Simulation summary

1. niobium (space group Im-3m, cubic), H bound to a monovacancy, H coordinated by 5 Nb: DFT-r2SCAN minimum H-Nb distance 1.95 Å, H offset from the closest perfect-lattice Nb position (a vacancy) 1.46 Å